According to r2SCAN, tetragonal Cu2 Ge2 La1 [I4/mmm, tetragonal] has a resistivity at 300 K of a square wire 8 nm wide in r2SCAN, with any correction for spin-orbit coupling of 25.7 μΩ cm, a Drude lifetime of the electrons at 300 K in r2SCAN, with any correction for spin-orbit coupling of 12.8 fs, a phonon-limited resistivity at 77 K by Ziman's formula in r2SCAN, with any correction for spin-orbit coupling of 2.70 μΩ cm, a plasma energy in r2SCAN, with any correction for spin-orbit coupling of 5.08 eV, a rise of the phonon-limited resistivity with temperature at 300 K of 0.354 % per K and a ratio of the highest to the lowest resistivity by direction in r2SCAN, with any correction for spin-orbit coupling of 1.26.
At the r2SCAN level, hexagonal Si5 Sr4 Zn3 [P-6m2, hexagonal] shows a resistivity at 300 K of a square wire 8 nm wide in r2SCAN, with any correction for spin-orbit coupling of 64.9 μΩ cm, a Drude lifetime of the electrons at 300 K in r2SCAN, with any correction for spin-orbit coupling of 5.9 fs, a phonon-limited resistivity at 77 K by Ziman's formula in r2SCAN, with any correction for spin-orbit coupling of 11.63 μΩ cm, a plasma energy in r2SCAN, with any correction for spin-orbit coupling of 3.55 eV, a rise of the phonon-limited resistivity with temperature at 300 K of 0.361 % per K and a ratio of the highest to the lowest resistivity by direction in r2SCAN, with any correction for spin-orbit coupling of 44.27.
According to r2SCAN, tetragonal Cu2 Ni1 Sc1 [I4/mmm, tetragonal] has a resistivity at 300 K of a square wire 8 nm wide in r2SCAN, with any correction for spin-orbit coupling of 18.8 μΩ cm, a Drude lifetime of the electrons at 300 K in r2SCAN, with any correction for spin-orbit coupling of 19.2 fs, a phonon-limited resistivity at 77 K by Ziman's formula in r2SCAN, with any correction for spin-orbit coupling of 1.84 μΩ cm, a plasma energy in r2SCAN, with any correction for spin-orbit coupling of 4.74 eV, a rise of the phonon-limited resistivity with temperature at 300 K of 0.362 % per K and a ratio of the highest to the lowest resistivity by direction in r2SCAN, with any correction for spin-orbit coupling of 1.66.
At the r2SCAN level, tetragonal La1 Rh2 Si2 [I4/mmm, tetragonal] shows a resistivity at 300 K of a square wire 8 nm wide in r2SCAN, with any correction for spin-orbit coupling of 23.8 μΩ cm, a Drude lifetime of the electrons at 300 K in r2SCAN, with any correction for spin-orbit coupling of 12.1 fs, a phonon-limited resistivity at 77 K by Ziman's formula of 3.23 μΩ cm, a plasma energy in r2SCAN, with any correction for spin-orbit coupling of 4.10 eV, a rise of the phonon-limited resistivity with temperature at 300 K in r2SCAN, with any correction for spin-orbit coupling of 0.380 % per K and a ratio of the highest to the lowest resistivity by direction in r2SCAN, with any correction for spin-orbit coupling of 2.14.
At the r2SCAN level, Ti3GaC2 MAX phase shows a resistivity at 300 K of a square wire 8 nm wide in r2SCAN, with any correction for spin-orbit coupling of 25.4 μΩ cm, a Drude lifetime of the electrons at 300 K in r2SCAN, with any correction for spin-orbit coupling of 20.0 fs, a phonon-limited resistivity at 77 K by Ziman's formula of 2.39 μΩ cm, a plasma energy in r2SCAN, with any correction for spin-orbit coupling of 3.58 eV, a rise of the phonon-limited resistivity with temperature at 300 K in r2SCAN, with any correction for spin-orbit coupling of 0.414 % per K and a ratio of the highest to the lowest resistivity by direction in r2SCAN, with any correction for spin-orbit coupling of 5.18.
According to r2SCAN, tetragonal B2 Ru2 Si1 [I4/mmm, tetragonal] has a resistivity at 300 K of a square wire 8 nm wide in r2SCAN, with any correction for spin-orbit coupling of 99.7 μΩ cm, a Drude lifetime of the electrons at 300 K in r2SCAN, with any correction for spin-orbit coupling of 18.5 fs, a phonon-limited resistivity at 77 K by Ziman's formula in r2SCAN, with any correction for spin-orbit coupling of 2.77 μΩ cm, a plasma energy in r2SCAN, with any correction for spin-orbit coupling of 2.39 eV, a rise of the phonon-limited resistivity with temperature at 300 K of 0.447 % per K and a ratio of the highest to the lowest resistivity by direction in r2SCAN, with any correction for spin-orbit coupling of 2.37.
At the r2SCAN level, hexagonal B1 In1 Nb2 [P63/mmc, hexagonal] shows a resistivity at 300 K of a square wire 8 nm wide in r2SCAN, with any correction for spin-orbit coupling of 47.6 μΩ cm, a Drude lifetime of the electrons at 300 K in r2SCAN, with any correction for spin-orbit coupling of 25.6 fs, a phonon-limited resistivity at 77 K by Ziman's formula of 2.78 μΩ cm, a plasma energy in r2SCAN, with any correction for spin-orbit coupling of 2.99 eV, a rise of the phonon-limited resistivity with temperature at 300 K in r2SCAN, with any correction for spin-orbit coupling of 0.392 % per K and a ratio of the highest to the lowest resistivity by direction in r2SCAN, with any correction for spin-orbit coupling of 1.01.
According to r2SCAN, orthorhombic Li2 Pd2 Si1 [Fddd, orthorhombic] has a resistivity at 300 K of a square wire 8 nm wide in r2SCAN, with any correction for spin-orbit coupling of 25.7 μΩ cm, a Drude lifetime of the electrons at 300 K in r2SCAN, with any correction for spin-orbit coupling of 13.2 fs, a phonon-limited resistivity at 77 K by Ziman's formula of 2.31 μΩ cm, a plasma energy in r2SCAN, with any correction for spin-orbit coupling of 4.91 eV, a rise of the phonon-limited resistivity with temperature at 300 K in r2SCAN, with any correction for spin-orbit coupling of 0.376 % per K and a ratio of the highest to the lowest resistivity by direction in r2SCAN, with any correction for spin-orbit coupling of 1.23.
At the r2SCAN level, orthorhombic N1 Zr4 [Cmce, orthorhombic] shows a resistivity at 300 K of a square wire 8 nm wide in r2SCAN, with any correction for spin-orbit coupling of 76.9 μΩ cm, a Drude lifetime of the electrons at 300 K in r2SCAN, with any correction for spin-orbit coupling of 15.6 fs, a phonon-limited resistivity at 77 K by Ziman's formula in r2SCAN, with any correction for spin-orbit coupling of 7.69 μΩ cm, a plasma energy in r2SCAN of 2.44 eV, a rise of the phonon-limited resistivity with temperature at 300 K in r2SCAN, with any correction for spin-orbit coupling of 0.372 % per K and a ratio of the highest to the lowest resistivity by direction in r2SCAN, with any correction for spin-orbit coupling of 1.25.
According to r2SCAN, tetragonal Cu4 Ga1 Ho2 Si3 [P4mm, tetragonal] has a resistivity at 300 K of a square wire 8 nm wide in r2SCAN, with any correction for spin-orbit coupling of 27.2 μΩ cm, a Drude lifetime of the electrons at 300 K in r2SCAN, with any correction for spin-orbit coupling of 16.7 fs, a phonon-limited resistivity at 77 K by Ziman's formula in r2SCAN, with any correction for spin-orbit coupling of 1.67 μΩ cm, a plasma energy in r2SCAN, with any correction for spin-orbit coupling of 5.13 eV, a rise of the phonon-limited resistivity with temperature at 300 K in r2SCAN, with any correction for spin-orbit coupling of 0.374 % per K and a ratio of the highest to the lowest resistivity by direction in r2SCAN, with any correction for spin-orbit coupling of 1.04.
At the r2SCAN level, Sc2AsSe [C2/m] (spin-orbit: if heavy) shows a resistivity at 300 K of a square wire 8 nm wide in r2SCAN, with any correction for spin-orbit coupling of 37.9 μΩ cm and a product of density and phonon-limited resistivity at 300 K of 97.5 μΩ cm g/cm³.
According to r2SCAN, tetragonal Al3 Si1 Sr1 [I4mm, tetragonal] has a resistivity at 300 K of a square wire 8 nm wide in r2SCAN, with any correction for spin-orbit coupling of 26.1 μΩ cm, a Drude lifetime of the electrons at 300 K in r2SCAN, with any correction for spin-orbit coupling of 8.8 fs, a phonon-limited resistivity at 77 K by Ziman's formula in r2SCAN, with any correction for spin-orbit coupling of 3.02 μΩ cm, a plasma energy in r2SCAN, with any correction for spin-orbit coupling of 5.16 eV, a rise of the phonon-limited resistivity with temperature at 300 K of 0.375 % per K and a ratio of the highest to the lowest resistivity by direction in r2SCAN, with any correction for spin-orbit coupling of 3.76.